Fr₂TlIn₃Cl₆ in Amm2; r2SCAN meta-GGA (remark: doubtful: the cells may differ in a second way, such as a distortion that only some of them made, so their differences needn't come from the stated change); highest zone-center phonon frequency of the computed cell: 171.0 cm^-1
rocksalt sodium bromide in Fm-3m; GGA-PBEsol; highest zone-center phonon frequency of the computed cell: 150.7 cm^-1